Computed values

Crystal, Symmetry, System, Theory, Result, expt.
rock-salt zirconium mononitride, -, without spin polarization, DFT (r2SCAN), density 7.25 g/cm³; cohesive energy 7.18 eV/atom; states at Fermi level 0.325 per eV per atom, "ZrN (NaCl type, Fm-3m): density = 7.349 g/cm³ (X-ray density), cohesive energy = 7.48 eV per atom"
HfTi2N4, Cmcm, -, DFT-PBEsol, shear modulus 168 GPa; Young's modulus 418 GPa, -
TiNb3Sn2C2, P3m1, -, DFT (r2SCAN), density 7.79 g/cm³; energy above competing phases 1 meV/atom; cohesive energy 6.28 eV/atom; states at Fermi level 0.44 per eV per atom, -
hexagonal Hf3Ru3SnAs2, P-62m, (11-21)-oriented surface, "BEEF-vdW, on RPBE's structures", adsorption energy of O by BEEF-vdW -2.15 eV, -
tetragonal Ni3Pt4Ga, I4/mmm, -, DFT (r2SCAN), volume 13 Å³/atom, -
CaSeO4, I41/a, -, hybrid DFT (HSE06), calculated least direct gap 5.83 eV, -
orthorhombic titanium nitride fluoride, Pmmn, -, hybrid DFT (HSE06), calculated least direct gap 1.74 eV, -
PmIrSi2, Cmcm, (100) surface, DFT (r2SCAN), work function 4.1 eV, -